DFT results

According to PBE+D3(BJ), orthorhombic AlPS4 (I222) has a static dielectric constant of 5.7.

According to DFT (PBEsol), hexagonal Ti3Co3Ge2Si (P-62m) (biaxially strained by -1.5% in the (0001) plane) has a net spin moment of 0.00 Bohr magnetons per atom.

According to DFT-LDA, orthorhombic TiV (Cmmm) (at the lattice parameters of TiNb) has a frequency of the lowest Γ-point optical mode (negative values denote imaginary frequencies) of -71.67 cm^-1.

At the rigid-ion Morse (force field) level, trigonal MgZn5O6 (P3m1) (+2% axial strain in the [1-100] direction) shows a volume of 11.7 Å³/atom.

According to r2SCAN+D3(BJ), orthorhombic Ga2AlBP4 (Pmm2) has a volumetric mass density of 2.897 g/cc, a ⟨d_NN⟩ of 2.098 Å, a unit-cell edge length a of 3.703 Å, a cell parameter along the b axis of 7.131 Å, a c of 6.537 Å and a d_avg (P site to first-shell neighbours) of 2.111 Å.

According to HSE06 hybrid DFT, cubic PbZrO3 (Pm-3m) has a calculated bandgap of 3.48 eV.

At the DFT-LDA level, cubic ordered Tm2Mg0.5Hg0.5S4 (F-43m) shows a net spin moment of 0.54 Bohr magnetons per atom.

Measurements on Li2HN (anti-fluorite, Fm-3m) find a density of 1.48 g/cm³. At the r2SCAN meta-GGA level, rhombohedral Li2HN (R3m) shows a unit-cell edge length a of 3.561 Å, a c of 8.974 Å, a volumetric mass density of 1.461 g/cc and a ⟨d_NN⟩ of 1.457 Å.